Computed values

Compound & Space group & Theory & Magnetization M [μB per atom] \\
\hline
rhombohedral Sr$_{2}$NiPt & R3m & r²SCAN+rVV10 & 0.00 \\